formula	symmetry	theory	result
VLiRb2Br6	C2/m, No. 12	r2SCAN+U+rVV10	absolute value of eQV_zz/h at the lithium nucleus 0.024 MHz; highest Li NQR frequency 0.012 MHz; V-site Vzz 7.10 ×10²¹ V/m²; vanadium electric field gradient (EFG) asymmetry parameter 0.42; absolute value of eQV_zz/h at the vanadium nucleus 8.93 MHz; highest V NQR frequency 1.88 MHz
BiPd6Ca12	Im-3, No. 204	r2SCAN meta-GGA	absolute value of eQV_zz/h at the palladium nucleus 99.6 MHz; highest Pd NQR frequency 29.0 MHz; Bi-site Vzz 0.00 ×10²¹ V/m²
Cs5BrCl4	I4/m, No. 87	r2SCAN+rVV10	absolute value of eQV_zz/h at the chlorine nucleus 0.448 MHz; highest Cl NQR frequency 0.225 MHz
GaRh3La2Si4	P-4m2, No. 115	r2SCAN meta-GGA	absolute value of eQV_zz/h at the gallium nucleus 22.0 MHz; highest Ga NQR frequency 11.0 MHz
Sr2N2S	C2/c, No. 15	r2SCAN meta-GGA	absolute value of eQV_zz/h at the nitrogen nucleus 0.228 MHz; highest N NQR frequency 0.208 MHz; S-site Vzz -0.69 ×10²¹ V/m²; sulfur electric field gradient (EFG) asymmetry parameter 0.88; absolute value of eQV_zz/h at the sulfur nucleus 1.16 MHz; highest S NQR frequency 0.649 MHz
RbKTl2O2	Cm	r2SCAN meta-GGA	absolute value of eQV_zz/h at the potassium nucleus 1.36 MHz; highest K NQR frequency 0.682 MHz
Fe2YGeSi	I4mm, No. 107	r2SCAN meta-GGA	absolute value of eQV_zz/h at the germanium nucleus 19.9 MHz; highest Ge NQR frequency 3.32 MHz; Si-site Vzz 2.47 ×10²¹ V/m²; silicon electric field gradient (EFG) asymmetry parameter 0.00
CdLaRbCl6	P-31c, No. 163	r2SCAN+rVV10	absolute value of eQV_zz/h at the chlorine nucleus 10.1 MHz; highest Cl NQR frequency 5.51 MHz
Cm3CoAl3Ge2	P-62m, No. 189	r2SCAN meta-GGA	absolute value of eQV_zz/h at the aluminum nucleus 9.18 MHz; highest Al NQR frequency 2.75 MHz; Ge-site Vzz -11.0 ×10²¹ V/m²; germanium electric field gradient (EFG) asymmetry parameter 0.00; absolute value of eQV_zz/h at the germanium nucleus 52.1 MHz; highest Ge NQR frequency 8.69 MHz
CuGaCl4	Pna21	r2SCAN meta-GGA	absolute value of eQV_zz/h at the gallium nucleus 1.30 MHz; highest Ga NQR frequency 0.680 MHz
GaTaZr	Ima2, No. 46	r2SCAN meta-GGA	absolute value of eQV_zz/h at the tantalum nucleus 906 MHz; highest Ta NQR frequency 182 MHz; Ga-site Vzz 6.59 ×10²¹ V/m²; gallium electric field gradient (EFG) asymmetry parameter 0.06; absolute value of eQV_zz/h at the gallium nucleus 27.2 MHz; highest Ga NQR frequency 13.6 MHz
Eu4Sb2O	I4/mmm, No. 139	r2SCAN+rVV10	absolute value of eQV_zz/h at the oxygen nucleus 2.43 MHz; highest O NQR frequency 0.730 MHz
Zn2Sr2Ba	C2/c, No. 15	r2SCAN meta-GGA	absolute value of eQV_zz/h at the strontium nucleus 20.1 MHz; highest Sr NQR frequency 3.21 MHz; Zn-site Vzz 4.50 ×10²¹ V/m²; zinc electric field gradient (EFG) asymmetry parameter 0.45; absolute value of eQV_zz/h at the zinc nucleus 13.3 MHz; highest Zn NQR frequency 3.84 MHz
UCsTe2Cl	P2_1/m, No. 11	r2SCAN+rVV10	absolute value of eQV_zz/h at the chlorine nucleus 6.05 MHz; highest Cl NQR frequency 3.33 MHz
Zn2Mg2CsP3	P-4m2, No. 115	r2SCAN meta-GGA	absolute value of eQV_zz/h at the magnesium nucleus 7.11 MHz; highest Mg NQR frequency 2.05 MHz; Zn-site Vzz -7.80 ×10²¹ V/m²; zinc electric field gradient (EFG) asymmetry parameter 0.25; absolute value of eQV_zz/h at the zinc nucleus 23.0 MHz; highest Zn NQR frequency 6.81 MHz
Hf2MnGa	P4/mmm	r2SCAN meta-GGA	absolute value of eQV_zz/h at the manganese nucleus 23.6 MHz; highest Mn NQR frequency 7.08 MHz; Ga-site Vzz -1.02 ×10²¹ V/m²; gallium electric field gradient (EFG) asymmetry parameter 0.00; absolute value of eQV_zz/h at the gallium nucleus 4.20 MHz; highest Ga NQR frequency 2.10 MHz
TiH2Br3	P63/mmc	r2SCAN+U+rVV10	absolute value of eQV_zz/h at the hydrogen nucleus 0.225 MHz; highest H NQR frequency 0.169 MHz; Br-site Vzz -16.2 ×10²¹ V/m²; bromine electric field gradient (EFG) asymmetry parameter 0.44; absolute value of eQV_zz/h at the bromine nucleus 121 MHz; highest Br NQR frequency 62.6 MHz
Ni4GeB	C2/c	r2SCAN meta-GGA	absolute value of eQV_zz/h at the boron nucleus 0.785 MHz; highest B NQR frequency 0.429 MHz
Cr4AlCuTe8	F-43m, No. 216	r2SCAN+rVV10	absolute value of eQV_zz/h at the aluminum nucleus 0.022 MHz; highest Al NQR frequency 0.007 MHz; Cr-site Vzz -0.76 ×10²¹ V/m²; chromium electric field gradient (EFG) asymmetry parameter 0.21; absolute value of eQV_zz/h at the chromium nucleus 2.75 MHz; highest Cr NQR frequency 1.39 MHz
MoTa4	I4/m, No. 87	r2SCAN meta-GGA	absolute value of eQV_zz/h at the molybdenum nucleus 1.11 MHz; highest Mo NQR frequency 0.333 MHz
NbLiO2	P6_3/mmc, No. 194	r2SCAN meta-GGA	absolute value of eQV_zz/h at the niobium nucleus 25.2 MHz; highest Nb NQR frequency 4.21 MHz; O-site Vzz -1.78 ×10²¹ V/m²; oxygen electric field gradient (EFG) asymmetry parameter 0.00; absolute value of eQV_zz/h at the oxygen nucleus 1.10 MHz; highest O NQR frequency 0.330 MHz
Bi2Na3SbS6	C2/m, No. 12	r2SCAN meta-GGA	absolute value of eQV_zz/h at the antimony nucleus 19.6 MHz; highest Sb NQR frequency 5.64 MHz
VO5As	Pna2_1, No. 33	r2SCAN meta-GGA	absolute value of eQV_zz/h at the arsenic nucleus 49.7 MHz; highest As NQR frequency 27.1 MHz
Ir4ScLa2Sb3	P-4m2, No. 115	r2SCAN meta-GGA	absolute value of eQV_zz/h at the scandium nucleus 9.55 MHz; highest Sc NQR frequency 2.05 MHz
V5GeB2	I4/mcm	r2SCAN meta-GGA	absolute value of eQV_zz/h at the boron nucleus 0.454 MHz; highest B NQR frequency 0.227 MHz
VNb4Ta4	I4/mmm, No. 139	r2SCAN meta-GGA	absolute value of eQV_zz/h at the niobium nucleus 3.87 MHz; highest Nb NQR frequency 0.640 MHz; V-site Vzz 0.53 ×10²¹ V/m²; vanadium electric field gradient (EFG) asymmetry parameter 0.20; absolute value of eQV_zz/h at the vanadium nucleus 0.662 MHz; highest V NQR frequency 0.141 MHz
CuTcO4Br	C2/m	r2SCAN+U	absolute value of eQV_zz/h at the technetium nucleus 10.2 MHz; highest Tc NQR frequency 1.65 MHz; Br-site Vzz 69.3 ×10²¹ V/m²; bromine electric field gradient (EFG) asymmetry parameter 0.34; absolute value of eQV_zz/h at the bromine nucleus 517 MHz; highest Br NQR frequency 263 MHz
GaTa2	I4/mcm, No. 140	r2SCAN meta-GGA	absolute value of eQV_zz/h at the gallium nucleus 28.7 MHz; highest Ga NQR frequency 14.3 MHz
Ga4Ni4La3	I-43m, No. 217	r2SCAN meta-GGA	absolute value of eQV_zz/h at the nickel nucleus 2.34 MHz; highest Ni NQR frequency 1.17 MHz; Ga-site Vzz -9.01 ×10²¹ V/m²; gallium electric field gradient (EFG) asymmetry parameter 0.00; absolute value of eQV_zz/h at the gallium nucleus 37.3 MHz; highest Ga NQR frequency 18.6 MHz
NiZnGa	Pmmm	r2SCAN meta-GGA	absolute value of eQV_zz/h at the zinc nucleus 31.5 MHz; highest Zn NQR frequency 9.16 MHz; Ga-site Vzz 16.2 ×10²¹ V/m²; gallium electric field gradient (EFG) asymmetry parameter 0.59; absolute value of eQV_zz/h at the gallium nucleus 66.8 MHz; highest Ga NQR frequency 35.3 MHz
SrMgZnGa2	I-4m2	r2SCAN meta-GGA	absolute value of eQV_zz/h at the magnesium nucleus 3.23 MHz; highest Mg NQR frequency 0.970 MHz; Zn-site Vzz -0.50 ×10²¹ V/m²; zinc electric field gradient (EFG) asymmetry parameter 0.00; absolute value of eQV_zz/h at the zinc nucleus 1.48 MHz; highest Zn NQR frequency 0.443 MHz
C14H20N2NiO8S2	P-1, No. 2	r2SCAN+rVV10	absolute value of eQV_zz/h at the nickel nucleus 24.7 MHz; highest Ni NQR frequency 12.4 MHz; S-site Vzz -21.6 ×10²¹ V/m²; sulfur electric field gradient (EFG) asymmetry parameter 0.85; absolute value of eQV_zz/h at the sulfur nucleus 36.2 MHz; highest S NQR frequency 20.2 MHz